compound	method	Ni-N distance (new bond in the first product) [Å]	Ni-N Mayer bond order (new bond in the first product)	Hirshfeld charge on the Ni in the first product [e]	Al-C distance (new bond in the second product) [Å]	Al-C Mayer bond order (new bond in the second product)	Hirshfeld charge on the Al in the second product [e]
gas-phase ligand exchange Ni(CH2CHCH2)Cp + Al(N(CH3)2)3 → Ni(N(CH3)2)Cp + Al(CH2CHCH2)(N(CH3)2)2	ωB97X-D3(BJ)	1.79	1.02	0.25	1.96	1.14	0.56